{"formula": "GeSb2Te4", "sg": "R3m", "case": "2D slab, 1 ML", "xc": "rev-vdW-DF2", "remark": "doubtful", "ionisation energy [eV]": 4.78}
{"formula": "Mn3ZnCo2Ga2N2", "sg": "Fmmm", "xc": "GGA-PBE", "remark": "doubtful: the cell and its end members may not have kept one structure", "E_mix (ref. Mn2CoGaN and Zn2CoGaN, both P4/mmm) [meV atom⁻¹]": 35.93}
{"formula": "InSb-I", "case": "neutral Sb-site vacancy, Sb-rich case, periodic cell with 32 atoms", "xc": "PBE+D3", "remark": "doubtful: it includes the strain energy of another functional's geometry", "energy of formation [eV]": 2.41}
{"formula": "Co3B", "sg": "Pnma", "xc": "r²SCAN", "remark": "doubtful: it includes the strain energy of another functional's geometry", "E_form [eV/atom]": -0.13}
{"formula": "anatase-type ZrO2(0 0 1) slab", "case": "thickness t = 13.5 Å", "xc": "HSE06@PBE", "ionisation energy [eV]": 7.14}
{"formula": "RbYOS", "sg": "Pmm2", "xc": "HSE06@PBE", "calculated maximum gap around the Fermi energy [eV]": 2.436, "calculated HOMO-LUMO energy gap ΔE_HL [eV]": 2.436}
{"formula": "MgCN2", "sg": "C2/m", "xc": "GGA-PBEsol", "static k value": 8.3}
{"formula": "InGaAlSbAs2", "sg": "C2", "xc": "revPBE+D3(BJ)", "remark": "doubtful: it includes the strain energy of another functional's geometry", "E_form [eV/atom]": -0.15}
{"formula": "Ti2HfCN2", "sg": "I4/mmm", "case": "B-on-C substitution, 1 out of 5", "xc": "GGA-PBEsol", "electronic density of states near the Fermi level (within about 0.4 eV) [states/eV per atom]": 0.357}
{"formula": "TaWSi4", "sg": "C2/m", "xc": "PET-MAD-S 1.6 (machine-learned potential)", "E_form [eV/atom]": -0.34}
{"formula": "inverse perovskite Ti3InN", "xc": "r²SCAN", "volume [Å³ per atom]": 14.6}
{"formula": "ZnCdO2", "case": "slab cut parallel to the (110) plane, approx. thickness: 9 Å, orientation: {100} (parent cubic basis), substitution: Sr for outermost Cd", "xc": "r²SCAN", "E_vac − E_CBM [eV]": 2.15}